Computed values

SevenNet-0 (machine-learned potential) predicts that SrRh₂As₂ (I4/mmm) has an E_f of -0.81 eV per atom.
PBEsol predicts that BaSr₂MgO (P4/mmm) has an E_f of -1.08 eV per atom.
PBEsol gives LiYTeSe (R3m) an E_f of -1.50 eV per atom.
r2SCAN+rVV10+SOC predicts that Tl₂SnPbS₃ (Cm) has an E_f of -0.49 eV per atom.
HSE06 gives Hf₄BN₃ (Pm3̄m) (remark: doubtful: it includes the strain energy of another functional's geometry) an E_f of -1.57 eV per atom.
r2SCAN+rVV10 predicts that MgLaY (I4mm) (remark: doubtful: it includes the strain energy of another functional's geometry) has an E_f of -0.05 eV per atom.
r2SCAN+rVV10 gives ordered K₀.₅Rb₁.₅In₂PbSn (I4mm) an E_f of -0.31 eV per atom.
PET-OMat-S+D3(BJ) (machine-learned potential) gives trigonal potassium hexahydridosilicate an E_f of -0.25 eV per atom.